Simulation summary

With r²SCAN, we obtain for N substituting for O, with H added, near the a-HfO2/a-InGaZn4O7 interface (0.5 Å from interface 1 on the amorphous InGaZn4O7 side) (remark: one site in one model; shallow levels aren't counted; the passivant doesn't stay bonded at the defect; a nearby site is lower; a lower state of another sort isn't counted; includes a wider rearrangement of the stack; a more oxidized form may be more stable; its depth differs with its charge) an equilibrium trap charge state with E_F at E_v of a-InGaZn4O7 of 6 e.